Computed values

Within rVV10, CdSnGeO₂Br₂ (Cm) (remark: doubtful: the cell and its end members may not have kept one structure) is found to have a mixing energy relative to CdSn₂O₂Br₂ and CdGe₂O₂Br₂ in the C2/m structure of 2.691 meV atom⁻¹.